Calculated properties

LDA gives Te substituting for P in Al4N3P (space group P3m1) (1 in 4) (remark: doubtful: it includes the strain energy of another functional's geometry) a substitutional energy of 2.01 eV.